Simulation summary

crystal & space group & system & theory & remark & result & experiment \\
\hline
monoclinic In6 S1 Se5 & Cm, no. 8 & - & MACE-MPA-0+D3(BJ) (machine-learned potential) & - & G_VRH 16.05 GPa; VRH-averaged elastic modulus E 40.52 GPa; Poisson's ratio (Hill) 0.262 & - \\
hexagonal Co2 Rh1 & P-6m2, no. 187 & - & vdW-DF-C09 & - & density of states within about 0.4 eV of the Fermi energy 1.183 states/eV per atom; spin polarisation in the vicinity of the Fermi level -24.34 %; largest single-site spin moment (m_max) 1.890 μB & - \\
rhombohedral Al1 Cd1 O4 Sc1 & R3m, no. 160 & point defect Cd_{Sc}^{0}, 28-atom supercell, elemental reference states & DFT-PBE & doubtful: it includes the strain energy of another functional's geometry & E_f 8.10 eV & - \\
TiPBr & P3m1 & neutral Ti-on-P antisite, 27-atom cell & DFT (LDA) & doubtful & net spin magnetization integrated over the cell 0.000 μB; largest single-site spin moment (m_max) 0.000 μB & - \\
(001)-oriented face-centered tetragonal indium metal surface & - & slab thickness = 4.6 Å & PW91 & - & workfunction 3.91 eV & In (tetragonal, In type, I4/mmm): work function 4.08 eV \\
(010)-oriented monoclinic Al5 Au1 Cu4 surface & Cm, no. 8 & slab thickness = 4.1 Å & EAM (force field) & - & surface formation energy 1.14 J m-2 & - \\
scheelite zirconium orthogermanate & - & - & DFT-PBEsol & - & theoretical density 6.058 g/cc; average distance from each atom to its closest neighbor 1.849 angstrom; unit cell dimension a 4.872 angstrom; cell length c 10.53 angstrom; avg. distance from Zr to its 8 NNs 2.193 angstrom & a = 4.87, c = 10.57 Å (scheelite type) \\
triclinic Ca3 O12 Sr1 W2 Zn2 & P1, no. 1 & - & vdW-DF-C09 & doubtful & directionally averaged hole effective mass (harmonic mean) 0.848 m_e & - \\
(11-20)-oriented CuPt-ordered InAlP2 surface & - & slab thickness = 4.0 Å & PBE0@PBE & - & conduction band minimum below the vacuum level 3.10 eV & - \\
tetragonal Ca1 Pb2 Sn1 & P4/mmm, no. 123 & point defect Sr_{Ca}, 25% Sr doping & MS2 & - & density of states within about 0.4 eV of the Fermi energy 0.423 states/eV per atom & - \\
stannic oxide & - & (001) thin film, ≈8-Å-thick layer & RPBE & - & E_vac − E_VBM 6.16 eV & - \\
(11-20)-oriented trigonal B1 In1 P2 surface & P3m1, no. 156 & slab thickness = 5.5 Å & DFT-PBE & - & density of states within about 0.2 eV of the Fermi energy 0.315 states/eV per atom & - \\
(010)-oriented monoclinic Be2 Cd1 Se1 Te3 Zn1 surface & Cm, no. 8 & slab thickness = 8.2 Å & DFT-r2SCAN & - & E_vac − E_VBM 5.76 eV & - \\
(010)-oriented orthorhombic aluminium niobate surface & Pnc2, no. 30 & slab thickness = 6.9 Å & DFT-r2SCAN & - & computed energy gap 3.24 eV & - \\
rhombohedral Mg1 O6 Si2 Zn1 & R3, no. 146 & - & SevenNet-0 (machine-learned potential) & - & G_VRH 87.60 GPa; VRH-averaged elastic modulus E 225.8 GPa; largest normal-mode wavenumber at the simulation cell's Brillouin-zone center 771.2 cm-1; ΔE_mix vs. R-3 ZnSiO3 and R-3 MgSiO3 -6.055 meV/atom; Poisson's ratio (Hill) 0.289; longitudinal wave velocity of the polycrystalline aggregate 8.221 km/s & - \\
monoclinic S2 Se2 Sn1 Zr1 & Pm, no. 6 & free-standing 2D crystal, 1 ML & PBE+D3(BJ) & doubtful & workfunction 5.98 eV & - \\
(0001)-oriented hcp metallic lithium surface & - & slab thickness = 10.2 Å & RPBE & - & density of states within about 0.2 eV of the Fermi energy 0.512 states/eV per atom & - \\
(100)-oriented monoclinic carborundum surface & C2/m, no. 12 & slab thickness = 19.9 Å & DFT-PBEsol & - & conduction band minimum below the vacuum level 3.78 eV & SiC (phase not stated): electron affinity 4 eV \\
rhombohedral Al2 As1 P1 & R3m, no. 160 & biaxial ε∥ = +0.5% in (0001) ∥ {111}_cubic & DFT-PBEsol & - & unit cell dimension a 3.961 angstrom; cell length c 19.29 angstrom & - \\
trigonal Au1 Cu1 Sn2 & P3m1, no. 156 & point defect Cu_{Sn}^{0} (site 4 of 6), 36-atom supercell, elemental reference states & r2SCAN+D3(BJ)-ATM & doubtful & E_f 1.21 eV & - \\
BaCP2 & R-3m & (10-10) surface, 4.5 Å film & DFT-PBEsol & - & computed energy gap 1.23 eV & - \\
(11-20)-oriented trigonal Be1 Cd1 Se3 Zn1 surface & P3m1, no. 156 & slab thickness = 5.9 Å & DFT-PBEsol & - & computed energy gap 1.96 eV & - \\
monoclinic Cd2 Mg8 S8 Se1 Te1 & Pm, no. 6 & - & DFT-PBEsol & - & avg. distance from Mg to its 4 NNs 2.508 angstrom & - \\
InGaN2 & P3m1 & neutral In vacancy, 36-atom cell & DFT-PBE & - & computed HOMO-LUMO energy gap ΔEHL 0.082 eV & - \\
monoclinic Al2 Ga1 & C2/m, no. 12 & - & DFT-PBE & - & density of states within about 0.2 eV of the Fermi energy 0.390 states/eV per atom & - \\
orthorhombic Mg1 O5 Sn1 Ti1 & Cmc21, no. 36 & - & rigid-ion Morse (force field) & - & G_VRH 74.23 GPa; VRH-averaged elastic modulus E 192.3 GPa; largest normal-mode wavenumber at the simulation cell's Brillouin-zone center 849.1 cm-1; ΔE_mix vs. Cmcm MgTi2O5 and Cmcm MgSn2O5 10.45 meV/atom; Poisson's ratio (Hill) 0.296; longitudinal wave velocity of the polycrystalline aggregate 7.478 km/s & - \\
cubic Bi1 K2 Nb1 O6 & Fm-3m, no. 225 & point defect Zr_{Bi}, 1-in-4 replacement & DFT-r2SCAN & - & energy of substitution -7.27 eV & - \\
rhombohedral Cu3 S1 Se3 Ta1 & R3m, no. 160 & - & DFT-PBEsol & - & mean atomic volume 21.6 Å3/atom & - \\
hexagonal Gd2O3 & P-3m1 & (0001) surface, 11.7 Å film & DFT-PBEsol & - & average distance from each atom to its closest neighbor 2.298 angstrom; slab thickness between the outermost nuclei 10.00 angstrom; shortest interatomic contact 2.227 angstrom & - \\
orthorhombic Mo1 Se4 W1 & Pmmn, no. 59 & - & PBE+D3(BJ) & - & mean atomic volume 19.8 Å3/atom & - \\
GeSiC & P3m1 & (11-20) surface, 8.2 Å film & DFT-PBEsol & - & average distance from each atom to its closest neighbor 1.967 angstrom; slab thickness between the outermost nuclei 8.276 angstrom; shortest interatomic contact 1.805 angstrom & - \\
orthorhombic Fe4 Mn1 Ni8 Pd1 Pt2 & Fmm2, no. 42 & - & PET-OMat-S (machine-learned potential) & - & G_VRH 79.79 GPa; VRH-averaged elastic modulus E 202.9 GPa; largest normal-mode wavenumber at the simulation cell's Brillouin-zone center 270.5 cm-1; ΔE_mix vs. Pmm2 Fe2PdPtNi4 and Pmm2 Fe2MnPtNi4 1.219 meV/atom; Poisson's ratio (Hill) 0.272; longitudinal wave velocity of the polycrystalline aggregate 4.904 km/s & - \\